DFT results

* monoclinic rubidium tin trichloride (RbSnCl3) [P21/m]: DFT-PBEsol highest zone-center phonon frequency of the computed cell 273.0 cm⁻¹
* WGeSi [I4mm], (100) surface, 11.4 Å film: optB86b-vdW vacuum work function 5.05 eV